| compound | symmetry | theory | remark | result |
|---|---|---|---|---|
| LiDyOF2 | Cmcm | HSE06 | 4f levels left out | calculated min. direct gap 6.85 eV |
| MgB$_{2}$Se$_{4}$ | I$\bar{4}$ | HSEsol | - | calculated min. direct gap 3.41 eV; calculated E$_{g}$ (with SOC) 3.34 eV; mass density 4.51 g/cm^3; E$_{compound}$ − E$_{competing}$ phases 58 meV/atom |
| MgAl$_{2}$SiN$_{4}$ | Pmn2$_{1}$ | HSE06 | - | calculated min. direct gap 5.82 eV |
| HgBeTe₂ | I4̄2d, #122 | HSE06 | - | calculated min. direct gap 1.91 eV |